Calculations on Gd2SnGe6 (space group C2/m) with PBE+U yield a calculated gap between filled and empty bands at the mesh's k-points, which can be wider than the band gap (0 if under 0.1 eV) of 0.00 eV.

Calculations on Mn2Os5B4 (space group Pbam) with DFT (PBE) yield a calculated gap between filled and empty bands at the mesh's k-points, which can be wider than the band gap (0 if under 0.1 eV) of 0.00 eV.

Calculations on TlMnBO3 (space group P63/mmc) with DFT (r2SCAN) yield a calculated gap between filled and empty bands at the mesh's k-points, which can be wider than the band gap (0 if under 0.1 eV) of 2.60 eV.

Calculations on Gd2Mo4Si3C3 (space group Cmcm) with PBE+U yield a calculated gap between filled and empty bands at the mesh's k-points, which can be wider than the band gap (0 if under 0.1 eV) of 0.00 eV.